{"compound": "ZrMoSi4", "space_group": "P2, monoclinic", "system": "+1.6% uniaxial strain along [001], other dimensions held", "method": "SevenNet-l3i5 (machine-learned potential)", "energy relative to the unstrained cell [meV/atom]": 2.367, "uniaxial stress, positive in tension [GPa]": 3.006}
{"compound": "HfZrTi2N2", "space_group": "P21", "system": "-3.6% biaxial strain in the (010) plane", "method": "PET-OMat-S (machine-learned potential)", "energy relative to the unstrained cell [meV/atom]": 19.86, "mean in-plane stress, positive in tension [GPa]": -4.518}
{"compound": "FeCo3", "space_group": "Pmm2", "system": "-3% biaxial strain in the (010) plane", "method": "EAM (force field)", "energy relative to the unstrained cell [meV/atom]": 23.91, "mean in-plane stress, positive in tension [GPa]": -12.62}
{"compound": "fluorite-type CoSi2", "space_group": "Fm-3m", "system": "+1% uniaxial strain along [111]", "method": "GFN1-xTB (tight binding)", "energy relative to the unstrained cell [meV/atom]": 0.632, "uniaxial stress, positive in tension [GPa]": 1.388}
{"compound": "CaZnCl4", "system": "isolated sheet, +0.75% biaxial strain in its plane", "method": "PET-OMat-S (machine-learned potential)", "energy relative to the unstrained cell [meV/atom]": 0.582, "mean in-plane stress, positive in tension [N/m]": 0.286}
{"compound": "Zn4Se3Te", "space_group": "Cm", "system": "+3% uniaxial strain along [010], other dimensions held", "method": "Stillinger-Weber (force field)", "energy relative to the unstrained cell [meV/atom]": 8.631, "uniaxial stress, positive in tension [GPa]": 3.673}
{"compound": "ScInN2", "space_group": "R-3m, rhombohedral", "system": "-1.2% biaxial strain in the (0001) plane", "method": "GGA-PBEsol", "energy relative to the unstrained cell [meV/atom]": 5.103, "mean in-plane stress, positive in tension [GPa]": -5.607}
{"compound": "GeCSi6", "space_group": "Pm, monoclinic", "system": "-4.5% biaxial strain in the (001) plane, other dimensions held", "method": "GGA-PBE", "remark": "doubtful", "energy relative to the unstrained cell [meV/atom]": 59.04}
{"compound": "In3AlSb4", "space_group": "Pmm2, orthorhombic", "system": "-0.75% biaxial strain in the (100) plane", "method": "GGA-PBEsol", "energy relative to the unstrained cell [meV/atom]": 1.352, "mean in-plane stress, positive in tension [GPa]": -0.682}
{"compound": "ZrVTe8", "space_group": "P422", "system": "+1% uniaxial strain along [110]", "method": "PET-OMat-S (machine-learned potential)", "energy relative to the unstrained cell [meV/atom]": 0.534, "uniaxial stress, positive in tension [GPa]": 0.543}
{"compound": "InGa2AlAs4", "space_group": "R3m", "system": "-3% uniaxial strain along [0001]", "method": "PBE+D4", "energy relative to the unstrained cell [meV/atom]": 8.133, "uniaxial stress, positive in tension [GPa]": -3.561}
{"compound": "InGaO3", "space_group": "R32, rhombohedral", "system": "-1% biaxial strain in the (11-20) plane", "method": "PET-OMAD-S (machine-learned potential)", "energy relative to the unstrained cell [meV/atom]": 1.875, "mean in-plane stress, positive in tension [GPa]": -2.760}